Q: What does r2SCAN ΔSCF give for a hydroxyl's O at interstitial H (charge -1; with two electrons trapped on metals) in amorphous InZnO_x (In/Zn = 2/1) (remark: a learned potential made the glass; most sites may ionize in a larger cell; some sites aren't minima in HSE06; most sites include a lasting rearrangement of the glass; most sites are probably less stable than at charge +1)?
A: The O 1s XPS BE shift variability between sites (1 SD, n = 33) is 0.36 eV.